Computed values

## Pb$_6$Se$_5$Te [Pmmm, No. 47], neutral lead-site vacancy (V$_{\mathrm{Pb}}$) (site 4 of 4), supercell of 24 atoms
WC results
theoretical widest gap near the Fermi level: 0.296 eV
theoretical gap between filled and empty levels: 0.000 eV

## GdSeO$_3$Cl [Pnma, No. 62]
r²SCANh results
theoretical widest gap near the Fermi level: 5.825 eV
theoretical gap between filled and empty levels: 5.825 eV
largest spin moment on one atom: 6.931 μB

## Ba3WO6 [C2/m]
TASK results
theoretical widest gap near the Fermi level: 3.743 eV
theoretical gap between filled and empty levels: 3.743 eV

## Mg2Ga3AlO8 [C2/m], neutral O vacancy (next to 1 Al, 1 Ga and 2 Mg), 28-atom cell
HISS results
theoretical widest gap near the Fermi level: 3.544 eV
theoretical gap between filled and empty levels: 3.544 eV

## Al$_4$Ga$_2$InN$_7$ [R3m, No. 160], neutral aluminum-site vacancy (V$_{\mathrm{Al}}$) (site 4 of 4), supercell of 42 atoms
DSH results
remark: doubtful
theoretical widest gap near the Fermi level: 0.898 eV

## 2H-CuScO$_2$ [P6$_3$/mmc, No. 194]
HSE06 results
theoretical widest gap near the Fermi level: 3.663 eV
theoretical gap between filled and empty levels: 3.663 eV
experimental value: CuScO2 (phase not stated): band gap 3.5 eV

## VMgO$_2$ [I4$_1$/amd, No. 141], calcium replacing magnesium (Ca$_{\mathrm{Mg}}$), 1/8 substitution
HSE06 results
theoretical widest gap near the Fermi level: 2.439 eV
theoretical gap between filled and empty levels: 2.439 eV
net spin moment of the cell: 0.000 μB
largest spin moment on one atom: 2.588 μB

## HfNiSi [R-3m]
r²SCAN0 results
remark: doubtful
theoretical widest gap near the Fermi level: 1.084 eV
theoretical gap between filled and empty levels: 1.084 eV

## rock salt CdS, vanadium replacing cadmium, 6.25% V doping
HSE06 results
remark: doubtful
theoretical widest gap near the Fermi level: 0.780 eV
experimental value: undoped CdS (wurtzite, zincblende): band gap 2.42 eV (300 K, direct)

## BeH$_2$ [I$\bar{4}$2d, No. 122], neutral oxygen interstitial (O$_{\mathrm{i}}$), supercell of 48 atoms
HSE06 results
theoretical widest gap near the Fermi level: 5.991 eV
theoretical gap between filled and empty levels: 5.991 eV

## ScBi2S4Br [C2/m]
OFR2 results
theoretical widest gap near the Fermi level: 1.937 eV
theoretical gap between filled and empty levels: 1.937 eV

## Ag3PSe4 [Pmn21], Bi substituting for Ag (site 2 of 2), 1 in 12
r²SCAN+rVV10 results
theoretical widest gap near the Fermi level: 0.905 eV
theoretical gap between filled and empty levels: 0.905 eV